Simulation summary

Calculations on a largely disordered Ba3Pt electrode on a-Al2O3, with 2 O/nm² at the interface with r2SCAN with HSE06 band edges (remark: a learned potential made the glass; doubtful) yield a p-type barrier height of 5.343 eV.
Calculations on the interface of NiSi(101) on Si(111) with DFT (r2SCAN) (remark: an idealized interface; this method failed its lab check) yield a barrier height for electrons (Φ_B,n) of 0.39 eV and a p-type Schottky barrier height of 0.39 eV.